Calculated properties

Crystal; Symmetry; Theory; Remark; Volume per atom [Å³ per atom]
FeRuNi2; Fm-3m; PBE; "not the ground state; doubtful"; 12.1
B3 N4 Sc1; Pmm2; rev-vdW-DF2; -; 10.6